Calculated properties

Calculations on Gd₃H₈Mg (No. 221) with DFT-r2SCAN (remark: the crystal is unstable) yield a decomposition energy per H₂ released of 0.46 eV per molecule.

Calculations on AlH3 (Fd-3m) with DFT-r2SCAN yield a decomposition energy per H₂ released of 0.16 eV per molecule and a weight fraction released as H₂ in the first step of 10.08 %.

With DFT-r2SCAN, we obtain for Ba₂H₆Mg (No. 164) a decomposition energy per H₂ released of 1.31 eV per molecule and a weight fraction released as H₂ in the first step of 0.74 %.